Calculated properties

| Formula | Symmetry | System | Method | Remark | Result |
|---|---|---|---|---|---|
| weberite-type La3TaO7 | Cmcm | holes | HSE06 with spin–orbit coupling | - | Seebeck coefficient (1e+18 cm⁻³ doping, 300 K) 637 μV K⁻¹; Seebeck coefficient (1e+19 cm⁻³ doping, 300 K) 439 μV K⁻¹; Seebeck coefficient (1e+20 cm⁻³ doping, 300 K) 243 μV K⁻¹; Seebeck coefficient (1e+21 cm⁻³ doping, 300 K) 79 μV K⁻¹ |
| C2H9Ag2N2S3Sb | Pc | - | r2SCAN meta-GGA | - | NLO coefficient d_powder 4.77 pm/V; maximum SHG coefficient d for parallel pump and harmonic polarizations 10.4 pm/V; Miller δ 0.088 pm/V |
| pyrochlore Ti₂Y₂O₇ | - | electrons | r²SCAN with spin–orbit coupling | - | Seebeck coefficient (1e+18 cm⁻³ doping, 300 K) -563 μV K⁻¹; Seebeck coefficient (1e+19 cm⁻³ doping, 300 K) -366 μV K⁻¹; Seebeck coefficient (1e+20 cm⁻³ doping, 300 K) -188 μV K⁻¹; Seebeck coefficient (1e+21 cm⁻³ doping, 300 K) -100 μV K⁻¹ |
| tetragonal MnZn₂AgSe₄ | I4̄2m, no. 121 | 300 K | r2SCAN meta-GGA | metallic, and in good metals electrons carry most of the heat; the lattice part leaves out scattering by electrons, so may be too high | lattice thermal conductivity κ_L 2.9 W m⁻¹ K⁻¹; κ_lat without phonon-isotope scattering 2.9 W m⁻¹ K⁻¹; polycrystalline lattice thermal conductivity (100 nm grain size) 1.6 W m⁻¹ K⁻¹; lattice thermal diffusivity α_L 1.7 mm²/s; C_V per unit volume 1.66 MJ/(m³ K); heat-capacity-weighted phonon–phonon linewidth in per cent of frequency 2.4 |
| Y2Ir2O7 | Fd-3m | - | r2SCAN meta-GGA | - | mean Y on-site force constant 191 N/m; mean Ir on-site force constant 584 N/m; mean O on-site force constant 220 N/m |
| triclinic TiZrCa₂Ge₂O₁₀ | P1̄, no. 2 | - | r2SCAN meta-GGA | - | one-dimensional rms displacement of Ca atoms at 0 K 0.053 Å; one-dimensional rms displacement of Zr atoms at 0 K 0.034 Å; one-dimensional rms displacement of Ti atoms at 0 K 0.040 Å; one-dimensional rms displacement of Ge atoms at 0 K 0.035 Å; one-dimensional rms displacement of O atoms at 0 K 0.057 Å |
| tetragonal BiInPd₂Hf₂ | I4̄2d, no. 122 | electrons | r²SCAN with spin–orbit coupling | The undoped crystal's own electrons and holes change the coefficient by 10 μV/K or more up to 10¹⁹ per cm³ at 600 K and up to 10²⁰ at 900 K, and the second set's often at heavier doping and lower temperature too. Those values hang on the gap, and on giving electrons and holes the same relaxation time. HSE06 gives these bands a gap of 0.46 eV | Seebeck coefficient (1e+18 cm⁻³ doping, 300 K) -528 μV K⁻¹; Seebeck coefficient (1e+19 cm⁻³ doping, 300 K) -335 μV K⁻¹; Seebeck coefficient (1e+20 cm⁻³ doping, 300 K) -162 μV K⁻¹; Seebeck coefficient (1e+21 cm⁻³ doping, 300 K) -41 μV K⁻¹ |
| BiVSbO6 | C2/c | - | r²SCAN+U and HSE06 | - | ε_∞ 5.28; index of refraction 2.30; birefringence Δn 0.125; R (below E_g) 0.155; electronic polarizability volume 16.3 Å³ per formula unit; highest LO frequency of the IR-active modes 747 cm-1 |